Computed values

At the LAK level, a V_Se^0 center in ordered SnS1.5Se0.5 [P3m1] (relative to the pure elements, supercell of 24 atoms) (remark: doubtful: it includes the strain energy of another functional's geometry) shows a defect formation energy of 1.32 eV.

According to DFT (PBEsol), a Ta_Ti center (next to 1 C) in GaTi3C [C2/m] (1 of 18 replaced) has a substitution energy of 0.29 eV.

At the r2SCAN meta-GGA level, Sn2In3PdCa3 [P-62m] shows a volume of 25.3 Å³/atom.

At the DFT (PBEsol) level, a neutral H interstitial in ZrCuGaGe [P4/nmm] (32-atom cell) shows a density of states within about 0.4 eV of the Fermi level of 0.436 states/eV per atom.

At the r2SCAN meta-GGA level, a Ba_Sr center in cubic perovskite SrCsF3 (1 of 8 replaced) shows a substitution energy of 0.72 eV.

At the OFR2 level, Fe2MnScC [P4/mmm] shows a density of states within about 0.4 eV of the Fermi level of 0.550 states/eV per atom and a largest spin moment on one atom of 2.072 μB.

According to PBEsol+DMFT, MnIn3Mg2S8 [R-3m] has a largest lasting moment of a d shell in the paramagnet of 4.006 μB and a largest instantaneous moment of a d shell of 4.125 μB.

According to r2SCAN+D3(BJ), a 2D form of Nb3TeCl7 [P-3m1] (layer number N = 1) has a hole mass (harmonic mean over directions) of 4.289 m_e.

At the MACE-MPA-0 (machine-learned potential) level, CaV2B6 [Immm] shows a bulk modulus of 216 GPa.

According to HSE06 hybrid DFT, a sheet of ZnMoF6 [C2/m] (2 layers) has an electron affinity of 5.52 eV.

According to r2SCAN meta-GGA, an Al_Sn center in Sn2Ta [I4/mcm] (1 of 16 replaced) has a density of states within about 0.4 eV of the Fermi level of 0.458 states/eV per atom.

According to HSE06 hybrid DFT, Se substituting for N in InN [F-43m] (1 in 16) has a theoretical widest gap near the Fermi level of 0.250 eV and a theoretical gap between filled and empty levels of 0.000 eV. When undoped InN (zincblende, F-43m) is measured, the band gap is 0.61 eV (direct).

According to r2SCAN meta-GGA, a neutral Cu interstitial in Ge5Si2C [Cmm2] (32-atom cell, from the pure elements) has a defect formation energy of 1.38 eV.

According to DFT (PBEsol), a Pt_Ni center in NiFe3 [Pm-3n] (25% Pt substitution) has a density of states within about 0.4 eV of the Fermi level of 1.017 states/eV per atom, a spin polarisation near the Fermi level of -40.06 %, a net spin moment of the cell of 33.04 μB and a largest spin moment on one atom of 2.530 μB.

According to r2SCAN meta-GGA, the Y5S6 (010) surface [C2/m] (film thickness 17.3 Å) has a work function of 2.76 eV.

At the TM level, Nb3TaTi [C2/m] shows a theoretical band gap of 0.00 eV.